{"formula": "Si dangling bond with two Ge back bonds and one O back bond near the interface between a HfO₂/SiO₂ stack and Si₀.₇₅Ge₀.₂₅(001) strained to the Si lattice constant", "case": "0.4 Å into the Si0.75Ge0.25 from interface 4, the lower (001) face of Si0.75Ge0.25 against SiO2, total charge 0, reaction: Si-H + H2O → Si-OH + H2", "xc": "HISS", "remark": "one path at one site in one model; more than one step, with one saddle converged; not checked against measurements", "TS energy vs. isolated neutral passivated site + H₂O(g) [eV]": 1.33}